DFT results

According to LC-ωPBE-D3(BJ)/SMD//B3LYP-D4 with no outer waters and a literature proton hydration energy, the aqueous deprotonation reaction [Ni(C3H3O4)(H2O)4]⁺ → [Ni(C3H2O4)(H2O)4] + H⁺ (ligand, in any protonation state: malonate) (remark: the same calculation in ωB97M-V/SMD missed its lab check; the method's mean absolute error on like measurements is 4.1 log units) has an ionisation constant pKa at 25 °C of 2.0.
According to LC-ωPBE-D3(BJ)/SMD//B3LYP-D4 with no outer waters and a literature proton hydration energy, the reaction [CrCl3(H2O)3](aq) ⇌ [CrCl3(OH)(H2O)2]⁻(aq) + H⁺(aq) (remark: the same calculation in ωB97M-V/SMD missed its lab check; the method's mean absolute error on like measurements is 4.1 log units) has an ionisation constant pKa at 25 °C of 8.0.
At the r2SCAN-D4/SMD//B3LYP-D4 with no outer waters and a literature proton hydration energy level, the ionization equilibrium [CrO3(OH)]⁻ ⇌ H⁺ + [CrO4]²⁻ in water (remark: the same calculation in ωB97M-V/SMD missed its lab check; the method's mean absolute error on like measurements is 4.0 log units) shows an ionisation constant pKa at 25 °C of 9.9.
According to DLPNO-CCSD(T)/CBS//B3LYP-D4 plus ωB97M-V/SMD solvation with no outer waters and a literature proton hydration energy, the acid dissociation C6H8N3O2⁻ ⇌ C6H7N3O2²⁻ + H⁺ in aqueous solution (ligand, in any protonation state: L-histidinate) (remark: the same calculation in ωB97M-V/SMD missed its lab check; the method's mean absolute error on like measurements is 3.2 log units) has an ionisation constant pKa at 25 °C of 18.3.
At the ωB97M-V/C-PCM//B3LYP-D4 with no outer waters and a literature proton hydration energy level, the aqueous equilibrium [MnO3(OH)] ⇌ [MnO4]⁻ + H⁺ (remark: the same calculation in ωB97M-V/SMD missed its lab check) shows an ionisation constant pKa at 25 °C of -8.0.
According to r2SCAN-D4/SMD//B3LYP-D4 with no outer waters and a literature proton hydration energy, the aqueous-phase reaction C3H7NO3 = C3H6NO3⁻ + H⁺ (ligand, in any protonation state: L-serinate) (remark: the same calculation in ωB97M-V/SMD missed its lab check; the method's mean absolute error on like measurements is 3.4 log units) has an ionisation constant pKa at 25 °C of 11.3.
At the LC-ωPBE-D3(BJ)/SMD//B3LYP-D4 with no outer waters and a literature proton hydration energy level, the aqueous-phase deprotonation [Zn(NH3)2(H2O)4]²⁺ → [Zn(NH3)2(OH)(H2O)2]⁺ + H⁺ + H2O (remark: the same calculation in ωB97M-V/SMD missed its lab check; the method's mean absolute error on like measurements is 4.1 log units) shows an ionisation constant pKa at 25 °C of 7.0.
At the r2SCAN-D4/SMD//B3LYP-D4 with no outer waters and a literature proton hydration energy level, the aqueous equilibrium [Co(C6H5O7)(H2O)3]⁻ ⇌ [Co(C6H5O7)(OH)(H2O)2]²⁻ + H⁺ (ligand, in any protonation state: citrate) (remark: the same calculation in ωB97M-V/SMD missed its lab check; the method's mean absolute error on like measurements is 4.0 log units) shows an ionisation constant pKa at 25 °C of 13.8.
At the ωB97M-V/SMD//B3LYP-D4 with no outer waters and a literature proton hydration energy level, the acid dissociation [Ce(HSO4)(H2O)7]²⁺ ⇌ [Ce(SO4)(H2O)7]⁺ + H⁺ in water (ligand, in any protonation state: sulfate) (remark: this method missed its lab check; the method's mean absolute error on like measurements is 4.1 log units) shows an ionisation constant pKa at 25 °C of -4.4 and a standard Gibbs energy of reaction (Δ_rG°) at 25 °C of -25.1 kJ mol⁻¹.
According to DLPNO-CCSD(T)/CBS//B3LYP-D4 plus ωB97M-V/SMD solvation with no outer waters and a literature proton hydration energy, the aqueous equilibrium [Ge(H2O)4]²⁺ ⇌ [Ge(OH)(H2O)3]⁺ + H⁺ (remark: the same calculation in ωB97M-V/SMD missed its lab check; the method's mean absolute error on like measurements is 4.4 log units) has an ionisation constant pKa at 25 °C of -8.6.
At the PBE0-D3(BJ)/SMD//B3LYP-D4 with no outer waters and a literature proton hydration energy level, the aqueous equilibrium [VO(C6H5O2)(OH)(H2O)2]⁺ ⇌ [VO(C6H5O2)(OH)2] + H2O + H⁺ (ligand, in any protonation state: catecholate) (remark: the same calculation in ωB97M-V/SMD missed its lab check; the method's mean absolute error on like measurements is 4.1 log units) shows an ionisation constant pKa at 25 °C of -6.4.
At the r2SCAN-D4/SMD//B3LYP-D4 with 12 explicit outer waters level, the acid dissociation [Pb(C3H4N2)(H2O)3]²⁺ ⇌ [Pb(C3H4N2)(OH)(H2O)2]⁺ + H⁺ in water (ligand, in any protonation state: imidazole) (remark: the same calculation in ωB97M-V/SMD missed its lab check; the method's mean absolute error on like measurements is 2.6 log units) shows an ionisation constant pKa at 25 °C of 5.6.
At the PBE0-D3(BJ)/SMD//B3LYP-D4 with 12 explicit outer waters level, the reaction [TaF(OH)4(H2O)](aq) ⇌ [TaF(OH)5]⁻(aq) + H⁺(aq) (remark: the same calculation in ωB97M-V/SMD missed its lab check; the method's mean absolute error on like measurements is 2.2 log units) shows an ionisation constant pKa at 25 °C of 6.7.
According to PBE0-D3(BJ)/SMD//B3LYP-D4 with no outer waters and a literature proton hydration energy, the acid dissociation [Zn(C6H5N3)(H2O)5]²⁺ ⇌ [Zn(C6H4N3)(H2O)5]⁺ + H⁺ in water (ligand, in any protonation state: benzotriazole) (remark: the same calculation in ωB97M-V/SMD missed its lab check; the method's mean absolute error on like measurements is 4.1 log units) has an ionisation constant pKa at 25 °C of 6.2.
At the PBE0-D3(BJ)/SMD//B3LYP-D4 with no outer waters and a literature proton hydration energy level, the aqueous-phase reaction CH3N5 = CH2N5⁻ + H⁺ (ligand, in any protonation state: 5-aminotetrazolate) (remark: the same calculation in ωB97M-V/SMD missed its lab check; the method's mean absolute error on like measurements is 3.8 log units) shows an ionisation constant pKa at 25 °C of 10.7.
According to r2SCAN-D4/SMD//B3LYP-D4 with 12 explicit outer waters, the aqueous equilibrium HF ⇌ F⁻ + H⁺ (remark: the method's mean absolute error on like measurements is 2.0 log units) has an ionisation constant pKa at 25 °C of 1.3.
At the ωB97M-V/SMD//B3LYP-D4 with 12 explicit outer waters plus a DLPNO-CCSD(T) correction found without them level, the aqueous equilibrium [TaCl2(OH)3(H2O)] ⇌ [TaCl2(OH)4]⁻ + H⁺ (remark: the same calculation in ωB97M-V/SMD missed its lab check; the method's mean absolute error on like measurements is 1.9 log units) shows an ionisation constant pKa at 25 °C of 1.9.
According to ωB97M-V/SMD//B3LYP-D4 with no outer waters and a literature proton hydration energy, the reaction [CrO2F(OH)](aq) ⇌ [CrO3F]⁻(aq) + H⁺(aq) (remark: this method missed its lab check; the method's mean absolute error on like measurements is 4.1 log units) has an ionisation constant pKa at 25 °C of -8.7 and a standard Gibbs energy of reaction (Δ_rG°) at 25 °C of -49.9 kJ mol⁻¹.
According to ωB97M-V/SMD//B3LYP-D4 with 12 explicit outer waters, the aqueous protolysis reaction [Ru(NH3)2(H2O)4]³⁺ ⇄ [Ru(NH3)2(OH)(H2O)3]²⁺ + H⁺ (remark: this method missed its lab check; the method's mean absolute error on like measurements is 1.6 log units) has an ionisation constant pKa at 25 °C of 2.1 and a standard Gibbs energy of reaction (Δ_rG°) at 25 °C of 12.0 kJ mol⁻¹.
According to PBE0-D3(BJ)/SMD//B3LYP-D4 with 12 explicit outer waters, the loss of H⁺ and H2O from [Zn(NO3)(H2O)5]⁺ to give [Zn(NO3)(OH)(H2O)3] in water (ligand, in any protonation state: nitrate) (remark: the same calculation in ωB97M-V/SMD missed its lab check; the method's mean absolute error on like measurements is 2.2 log units) has an ionisation constant pKa at 25 °C of 5.4.
At the ωB97M-V/SMD//B3LYP-D4 with no outer waters and a literature proton hydration energy level, the reaction [Ta(C3H2O4)(OH)3(H2O)](aq) ⇌ [TaO(C3H2O4)(OH)2(H2O)]⁻(aq) + H⁺(aq) (ligand, in any protonation state: malonate) (remark: this method missed its lab check; the method's mean absolute error on like measurements is 4.1 log units) shows an ionisation constant pKa at 25 °C of 0.9 and a standard Gibbs energy of reaction (Δ_rG°) at 25 °C of 5.2 kJ mol⁻¹.
According to ωB97M-V/SMD//B3LYP-D4 with 12 explicit outer waters, the aqueous equilibrium [AsO2(OH)2]⁻ ⇌ [AsO3(OH)]²⁻ + H⁺ (remark: this method missed its lab check; the method's mean absolute error on like measurements is 1.6 log units) has an ionisation constant pKa at 25 °C of 8.0 and a standard Gibbs energy of reaction (Δ_rG°) at 25 °C of 45.6 kJ mol⁻¹.
At the ωB97M-V/SMD//B3LYP-D4 with 12 explicit outer waters level, the acid dissociation [Ga(OH)(H2O)5]²⁺ ⇌ [Ga(OH)2(H2O)4]⁺ + H⁺ in water (remark: this method missed its lab check; the method's mean absolute error on like measurements is 1.6 log units; a structure keeps a stray imaginary mode) shows an ionisation constant pKa at 25 °C of 4.0 and a standard Gibbs energy of reaction (Δ_rG°) at 25 °C of 22.9 kJ mol⁻¹.
According to r2SCAN-D4/SMD//B3LYP-D4 with no outer waters and a literature proton hydration energy, the acid dissociation [Al(NO3)(H2O)5]²⁺ ⇌ [Al(NO3)(OH)(H2O)4]⁺ + H⁺ in water (ligand, in any protonation state: nitrate) (remark: the same calculation in ωB97M-V/SMD missed its lab check; the method's mean absolute error on like measurements is 4.0 log units) has an ionisation constant pKa at 25 °C of -1.0.